Simulation summary

Calculations on tetragonal Cu8V (I4/mmm, No. 139) (+4.5% uniaxial strain along [001]) with r2SCAN meta-GGA (remark: not the ground state) yield a magnetic moment per atom of 0.3 μB per atom. With PBEsol+SOC, we obtain for UIr3B2 (P6/mmm) (+0.5% uniaxial strain along [0001]) a magnetic moment per atom of 0.3 μB per atom. With HSE06 hybrid DFT, we obtain for cubic neptunium monosulfide (Pm-3m, No. 221) a magnetic moment per atom of 2.5 μB per atom. With HISS, we obtain for Fe3Pt4Ga (Pmmm) a magnetic moment per atom of 1.4 μB per atom. Calculations on hexagonal AlMn3 (P6_3/mmc, No. 194) with DFT-LDA (remark: not the ground state) yield a magnetic moment per atom of 0.2 μB per atom. With HSE06 hybrid DFT, we obtain for FeCo10Ni (Pmm2) (at 10 GPa) a magnetic moment per atom of 1.9 μB per atom. Calculations on trigonal Co4Fe3Si2 (P-3m1, No. 164) with r2SCAN meta-GGA yield a magnetic moment per atom of 1.5 μB per atom. Calculations on rhombohedral Cu4Fe3 (R3, No. 146) (+4.5% biaxial strain in the (10-10) plane) with r2SCAN meta-GGA yield a magnetic moment per atom of 1.2 μB per atom. Calculations on Fe2Co2Al3Si (P4/mmm) (P4/mmm order with 17% unlike pairs) with DFT (PBEsol) (remark: doubtful) yield a magnetic moment per atom of 0.0 μB per atom. Calculations on CoNi4Ag3 (P4mm) with r2SCAN meta-GGA yield a magnetic moment per atom of 0.5 μB per atom. Calculations on D019 Co3Mo with DFT-LDA yield a magnetic moment per atom of 0.0 μB per atom. With MS0, we obtain for rhombohedral NiAuF6 (R-3, No. 148) a magnetic moment per atom of 0.1 μB per atom. With HSE06 hybrid DFT, we obtain for tetragonal InMnRh2 (P4/mmm, No. 123) (spins up-up-down) a magnetic moment per atom of 0.4 μB per atom. Calculations on HfFeNi6 (P4/mmm) (-1% uniaxial strain along [001]) with OFR2 yield a magnetic moment per atom of 0.6 μB per atom. With HSE06 hybrid DFT, we obtain for trigonal PtSn2VSe8 (P-3m1, No. 164) a magnetic moment per atom of 0.1 μB per atom. With r²SCAN-L, we obtain for trigonal Pt3WTi2 (P3m1, No. 156) (at 12 GPa) a magnetic moment per atom of 0.2 μB per atom. With HSE06 hybrid DFT, we obtain for tetragonal Ni9Rh2Cr (P4/mmm, No. 123) a magnetic moment per atom of 1.2 μB per atom. With OFR2, we obtain for rhombohedral RhLa2CaO6 (R-3, No. 148) (-0.75% biaxial strain in the (0001) plane) a magnetic moment per atom of 0.1 μB per atom. With HSE06 hybrid DFT, we obtain for tetragonal Pd6FeHf (P4/mmm, No. 123) (-2.4% biaxial strain in the (001) plane, other dimensions held) a magnetic moment per atom of 0.6 μB per atom. Calculations on orthorhombic VTi3O8 (Immm, No. 71) with r2SCAN meta-GGA yield a magnetic moment per atom of 0.1 μB per atom. With r2SCAN meta-GGA, we obtain for trigonal MnLiTl2H6 (P-3m1, No. 164) a magnetic moment per atom of 0.2 μB per atom. With LDA (VWN), we obtain for Hf2FeN (P63/mmc) (on the lattice of Hf2GaN) a magnetic moment per atom of 0.3 μB per atom. With r2SCAN meta-GGA, we obtain for Gd2HgPtAl8Ge4 (C2/m) a magnetic moment per atom of 0.9 μB per atom. Calculations on a nanosheet of chromium diselenide with HSE06 hybrid DFT (remark: not the ground state) yield a magnetic moment per atom of 0.8 μB per atom. With DFT (PBEsol), we obtain for tetragonal NiPtCo3Ru5 (P4mm, No. 99) (remark: doubtful) a magnetic moment per atom of 0.3 μB per atom. Calculations on tetragonal Pd2PtFeMn2 (P4mm, No. 99) (+1.5% uniaxial strain along [110]) with DFT (PBEsol) (remark: not the ground state) yield a magnetic moment per atom of 2.0 μB per atom. Calculations on hexagonal AlCr2TaC2 (P6_3/mmc, No. 194) with r²SCAN+rVV10 yield a magnetic moment per atom of 0.6 μB per atom. Calculations on PuIr3B2 (P6/mmm) (+2.4% biaxial strain in the (0001) plane) with DFT-LDA yield a magnetic moment per atom of 0.9 μB per atom. Calculations on tetragonal Fe2NbTiTa4 (P4/mmm, No. 123) with DFT (PBEsol) yield a magnetic moment per atom of 0.1 μB per atom. With mTASK, we obtain for Ba2UCrO6 (P4/mmm) (P4/mmm order with 33% unlike pairs) a magnetic moment per atom of 0.4 μB per atom. Calculations on NpCl3 (P63/m) (+0.5% uniaxial strain along [0001]) with AM05+U yield a magnetic moment per atom of 1.0 μB per atom. Calculations on trigonal Al2TiY3O9 (P-3m1, No. 164) (on the lattice of La3TiAl2O9) with DFT (PBEsol) yield a magnetic moment per atom of 0.0 μB per atom.